rev-vdW-DF2 with HSE06 band edges gives a substitutional Ag impurity at the In site in bixbyite In2O3 (substitutional on Wyckoff site 24d with 6 oxygen atoms around it at a mean 2.19 Å, each species in equilibrium with its pure element) (remark: not checked against measurements) a formation energy with the Fermi level at midgap of 4.58 eV and a defect charge state q (EF at midgap) of 1 e.
harmonic transition-state theory on r2SCAN+rVV10//rev-vdW-DF2 predicts that the surface reaction Al(CH3)2(ads) + RuF5(ads) → Al(CH3)2F(ads) + RuF4(ads) on Al-terminated RuAl(100) (remark: the same calculation in rev-vdW-DF2 missed its lab check on barriers; a lower minimum lies just before the saddle) has a common logarithm of the rate constant of the forward reaction in s⁻¹ per site, at 200 °C and unit coverages of 9.4, a common logarithm of the rate constant of the forward reaction in s⁻¹ per site, at 300 °C and unit coverages of 10.1 and a common logarithm of the rate constant of the forward reaction in s⁻¹ per site, at 400 °C and unit coverages of 10.6.
HSE06-D3//r2SCAN+rVV10 predicts that SiH3(OH) adsorbate on the (101) surface of α-cristobalite SiO2 with a single silanol coverage of 4.9 per nm² (molecularly adsorbed at 0.61 per nm²) (remark: the same calculation in r2SCAN+rVV10 missed its lab check) has an E_slab+ads − E_slab − E_ads,free of -0.76 eV.
transition-state theory on optB88-vdW//r2SCAN+rVV10 predicts that bis(ethylcyclopentadienyl)ruthenium adsorbed on a full inhibitor layer of CF3COOH (bound by CF3COOH → C2O2F3* + ½ H2; 5.6 per nm²) on bare TiN(100) surface (cell footprint 1.78 nm², gas pressure set to 10 Pa) (remark: not checked against measurements; with estimated vibrations) has a log10 of the equilibrium fractional coverage by the intact molecule at 250 °C, ignoring reactions of -5.3.